r2SCAN predicts that Sr2ZnH6 in P-3m1 has a mean Sr Bader volume of 17.8 Å3, a mean Zn Bader volume of 11.9 Å3 and a mean H Bader volume of 9.2 Å3.
r2SCAN predicts that Am2O2At in C2/m has a mean Am Bader volume of 21.6 Å3, a mean O Bader volume of 14.1 Å3 and a mean At Bader volume of 45.3 Å3.
r²SCAN+rVV10 predicts that Ba6Sb3O in Cmc2_1 has a mean Ba Bader volume of 35.4 Å3, a mean Sb Bader volume of 67.6 Å3 and a mean O Bader volume of 21.9 Å3.
r2SCAN gives Y2Ir2Si in C2/c a mean Y Bader volume of 15.2 Å3, a mean Ir Bader volume of 25.9 Å3 and a mean Si Bader volume of 16.4 Å3.